Formula; Symmetry; Case; Theory; Theoretical band-gap energy [eV]
gamma-Ge3N4; #227; +2% (111) biaxial strain, out-of-plane dimension fixed; HSE06@PBE; 3.0